| formula | space group | experiment | functional | result |
|---|---|---|---|---|
| HP-bismuth(III) oxide | - | Bi2O3 (P21/c): density 9.33 g/cm³ (296.45 K), cohesive energy 3.5977 eV per atom (298 K, standard enthalpy of atomisation) | DFT (PBE) | D_calc 9.17 g/cm³; cohesive energy per atom 4.03 eV per atom |
| orthorhombic cadmium germanium nitride | Pca2_1 | - | r2SCAN meta-GGA | D_calc 6.76 g/cm³; signed distance to the hull of all other phases (positive above) 6 meV per atom; cohesive energy per atom 3.73 eV per atom |